First-principles data

tetragonal BaZn$_2$As$_2$, (101) face | r²SCAN+rVV10 | surface formation energy: 0.79 J/m^2
strontium thorium phosphide Sr$_2$ThP$_2$ (P$\bar{3}$m1, #164), (0001) face | r²SCAN+rVV10 | surface formation energy: 0.48 J/m^2
intermetallic LuNi$_4$Sn (F$\bar{4}$3m, #216), (100) face, spin-restricted | PBE | surface formation energy: 1.51 J/m^2
WB$_4$ (tungsten tetraboride) (P6$_3$/mmc, #194), (10$\bar{1}$0) face | r2SCAN | surface formation energy: 2.97 J/m^2
intermetallic Sr$_2$IrAu (Fm$\bar{3}$m, #225), (100) face | PBE | surface formation energy: 0.57 J/m^2
LuOF (lutetium oxyfluoride) (F$\bar{4}$3m, #216), (211) face | r2SCAN | surface formation energy: 1.24 J/m^2
intermetallic LiMgPtSn (F$\bar{4}$3m, #216), (331) face | r2SCAN | surface formation energy: 0.95 J/m^2
CdGaI3 (P-31m), (0001) surface | r²SCAN+rVV10 | surface formation energy: 0.04 J/m^2